With r2SCAN meta-GGA, we obtain for P on Si's site next to P on Si's site in α-quartz SiO2 in P3221 (net spin 0 μB at charge +2 and 1 μB at charge +1) (remark: one charge is never the lowest (negative U); the pair isn't bound at some charges; one vibration describes it poorly; the carrier changes its orbital on the way; from an extrapolated curve; such barriers missed their lab check, and real ones can be far lower) a classical thermal barrier for electron capture from the 1D configuration-coordinate model, starting charge state +2 of 0.08 eV, a Marcus electron-capture barrier, q = +2 of 0.05 eV and a ΔE$_{b}$ for h⁺ capture (Marcus), initial charge state +1 of 0.00 eV.